First-principles data

According to r2SCAN meta-GGA, Cd4MgTe5 in R3m (+2.25% [1-100] uniaxial strain) has an atomic volume of 35 Å³/atom. At the HSE06 hybrid DFT level, AlTi4Ge in I422 (remark: without LO-TO splitting) shows a highest optical phonon frequency at Γ of 434 cm-1. According to HSE06 hybrid DFT, IrAgK2Cl6 in P-3m1 has a theoretical minimum direct band gap of 3.590 eV. At the HSE06 hybrid DFT level, Ti2B in R3m shows a density of states N(E) averaged over approximately EF ± 0.2 eV of 0.448 states/eV per atom. According to HSE06 hybrid DFT, HgMgAg2F6 in R-3 has a theoretical Eg of 3.0 eV. At the r2SCAN meta-GGA level, Ga2In3P3As2 in Imm2 ((001) plane strained biaxially by +2%) shows a strain energy Es of 6.036 meV per atom and an average in-plane stress (tensile positive) of 1.929 GPa. According to AM05, CoIr4 in I4/m has a magnetic moment per atom of 0.3 μB per atom. At the WC level, NiIrMnV in Pmmm (+2% [100] uniaxial strain) (remark: doubtful) shows a magnetic moment per atom of 0.5 μB per atom. According to PBEsol+DMFT, Hf5Ru3 in P4/mmm has a largest screened d-shell local moment in the paramagnetic phase of 0.067 μ_B, a largest instantaneous d-shell magnetic moment of 1.456 μ_B and a quasi-particle mass in units of the bare band mass of 1.038. According to r2SCAN meta-GGA, RaPbSe2 in R-3m has a wavenumber of the lowest-lying optical phonon at the Brillouin zone centre (negative if imaginary) of 30.98 cm-1. At the HSE06 hybrid DFT level, K4H2ClBr in P2/m shows a conduction-band effective mass of 0.48 m_0. According to PET-MAD-S 1.6 (machine-learned potential), Nb4N5 in I4/m (+1.6% biaxial strain in the (001) plane) has a strain energy Es of 8.883 meV per atom and an average in-plane stress (tensile positive) of 7.463 GPa. According to DFT (PBEsol), AuNaK2F6 in Fm-3m (remark: doubtful: a missing or small moment may come from starting with too little spin, or none) has a density of states N(E) averaged over approximately EF ± 0.2 eV of 0.896 states/eV per atom. At the r2SCAN meta-GGA level, magnesium carbonate (MgCO3) in P321 (+1% [0001] uniaxial strain) shows a strain energy Es of 0.359 meV per atom and a uniaxial tensile stress (negative in compression) of 1.550 GPa. According to DFT (PBEsol), AlInV4C2 in P-6m2 has a formation energy per atom of -0.5 eV atom⁻¹. At the DFT (PBEsol) level, NiYSi2 in R-3m shows a density of states N(E) averaged over approximately EF ± 0.2 eV of 0.323 states/eV per atom, a ⟨vF⟩ of 6.136 10⁵ m/s, an orientationally averaged unscreened plasma frequency of 4.674 eV, a basal-plane Drude plasma energy ħω_p of 4.848 eV, an intraband plasma frequency ωp (E ∥ c) of 4.306 eV and a ⟨ρλ⟩ (orientational average) of 14.66 10⁻¹⁶ Ω m². According to LDA+U, Ti2CCl2 MXene has a theoretical Eg of 0.0 eV. At the HSE06+D3 level, α-tungsten(VI) chloride shows a lattice parameter a of 6.322 Å, a length of lattice vector c of 17.20 Å, a mass per unit volume of 3.319 g cm⁻³, an avg. NN distance rNN of 2.280 Å, a shortest bond length from Cl to its first coordination sphere of 2.280 Å and a longest Cl bond length in the first coordination shell of 2.280 Å. Measurements on it find a = 6.1, c = 16.71 Å (α) and a density of 3.52 g/cm³ (288 to 298 K). At the r2SCAN meta-GGA level, AuBe5-type Ni5Hf shows a wavenumber of the lowest-lying optical phonon at the Brillouin zone centre (negative if imaginary) of 105.8 cm-1. At the HSE06 hybrid DFT level, NiMo in P4/nmm (with the lattice vectors of TaNi) (remark: without LO-TO splitting) shows a highest optical phonon frequency at Γ of 177 cm-1. At the CHGNet 0.3.0 (machine-learned potential) level, In6GaAs3Sb4 in Cm (at 1 GPa) shows an atomic volume of 31 Å³/atom. According to WC, Li6NO5I in F-43m has an atomic volume of 11 Å³/atom. At the DFT (PBEsol) level, Au2ZrSr in P4/mmm shows a second-order elastic constant C13 of 58.23 GPa, a second-order elastic constant C33 of 139.7 GPa, a second-order elastic constant C44 of 28.30 GPa, an orientationally averaged unscreened plasma frequency of 4.237 eV, a basal-plane Drude plasma energy ħω_p of 4.851 eV and an intraband plasma frequency ωp (E ∥ c) of 2.604 eV. According to HSE06 hybrid DFT, Nb3Ru4Ag in I4/mmm has an atomic volume of 15 Å³/atom.